Task: estimate the DFT (r2SCAN) result for InGaZnO<sub>4</sub> (R3m) doped with antimony to 7.7×10²⁰ atoms/cm³ (6.25% of the gallium sites) (Ga and Zn each in their own layers, supercell of neutral dopants, lattice constants from undoped r2SCAN, 3m dopant site, SOC not included) (remark: not checked against measurements; another form is close in energy, and other methods may prefer it).
Answer: conduction band velocity normalized to the undoped band's at the level one electron per dopant would reach (corrected for the dopant array's band folding) 0.90, Bloch character of the unfolded conduction band at the filling level for one electron per dopant atom 76 %, Sb character of the conduction band at the Fermi level corresponding to one electron per dopant 4.0 % and site-projected conduction-band weight (replaced atom, before doping, at the level reached with one electron per dopant) 1.0 %

Task: estimate the PBEsol on HSE06 geometries result for interstitial H (charge -1; 4.6 Å into the amorphous Si3N4 from the interface; nearest its centre are H at 0.0 Å, Si at 1.4 Å and N at 2.2 Å) in a stack of Si3N4 on Si(001) (remark: atoms' shifts narrowly missed their lab check; one small model of the interface).
Answer: defect-induced Si 2p core-level binding-energy shift without final-state effects, for an individual atom 1.4 Å from the defect centre -1.25 eV, defect-induced chemical shift of the nitrogen 1s binding energy (initial state, one atom, lower-valued of 2 environments at 2.2 Å from the defect centre) -0.55 eV, initial-state N 1s BE shift due to the defect for the atom with the higher of 2 distinct values 2.2 Å from its center -0.31 eV, defect-induced N 1s core-level binding-energy shift without final-state effects, for an individual atom 2.4 Å from the defect centre -0.23 eV, defect-induced initial-state N 1s binding-energy shift averaged over 2 atoms 2.5 Å from the defect center -0.53 eV and defect-induced N 1s core-level binding-energy shift without final-state effects, for an individual atom 2.6 Å from the defect centre -0.51 eV